Computed values

When alpha-Ge₃N₄ (biaxially strained by +3.6% in the (112̄0) plane) is calculated with r2SCAN meta-GGA, the strain energy E_s is 34.68 meV/atom and the mean in-plane stress σ_∥ (positive = tensile) is 12.09 GPa.
When CsRbLi2Zn2O4 (C222) (+2% uniaxial strain along [001], other dimensions held) is calculated with r2SCAN meta-GGA, the strain energy E_s is 2.303 meV/atom and the σ (uniaxial, tension positive) is 2.490 GPa.
When Si₄C₃Ge (I4̄2m, tetragonal) (+1.6% strain along the [001] axis, no transverse cell relaxation) is calculated with GGA-PBEsol, the strain energy E_s is 2.627 meV/atom and the σ (uniaxial, tension positive) is 4.327 GPa.
We ran r2SCAN meta-GGA on AlSr₂AsO₆ (Fm3̄m, cubic) (-1% uniaxial deformation along [111]) and found that its strain energy E_s is 1.354 meV/atom and its σ (uniaxial, tension positive) is -4.068 GPa.
We ran DFT-LDA on B1 InN (biaxially strained by -2.4% in the (110) plane) and found that its strain energy E_s is 18.66 meV/atom and its mean in-plane stress σ_∥ (positive = tensile) is -10.14 GPa.
When Zn₄CdSeTe₄ (R3m, rhombohedral) (biaxially strained by +1.2% in the (101̄0) plane) is calculated with GGA-PBEsol, the strain energy E_s is 2.179 meV/atom and the mean in-plane stress σ_∥ (positive = tensile) is 1.030 GPa.
We ran r2SCAN meta-GGA on ZrSiC₂ (P6₃mc, hexagonal) (biaxially strained by -2.25% in the (0001) plane) and found that its strain energy E_s is 14.77 meV/atom and its mean in-plane stress σ_∥ (positive = tensile) is -8.153 GPa.
We ran GAM on RuAl2 (I4/mmm) (-2.25% uniaxial strain along [110], other dimensions held) and found that its strain energy E_s is 9.437 meV/atom and its σ (uniaxial, tension positive) is -9.275 GPa.
When Zn₂Mg₂SeTe₃ (P4̄m2, tetragonal) (shear strain of +2.25% between the [100] and [001] directions) is calculated with DFT-LDA, the strain energy E_s is 0.749 meV/atom and the τ_shear is 0.390 GPa.
When Cd5Hg3S8 (P3m1) (-2% biaxial strain in the (0001) plane) is calculated with Stillinger-Weber (force field), the strain energy E_s is 8.233 meV/atom and the mean in-plane stress σ_∥ (positive = tensile) is -2.719 GPa.
When Ta2Si (I4/mcm) (+2.4% uniaxial strain along [100], other dimensions held) is calculated with MACE-MPA-0 (machine-learned potential), the strain energy E_s is 11.20 meV/atom and the σ (uniaxial, tension positive) is 9.033 GPa.
When BiLi₂CsBr₆ (R3̄, rhombohedral) (biaxially strained by -0.5% in the (101̄0) plane) is calculated with SevenNet-0 (machine-learned potential), the strain energy E_s is 0.104 meV/atom and the mean in-plane stress σ_∥ (positive = tensile) is -0.087 GPa.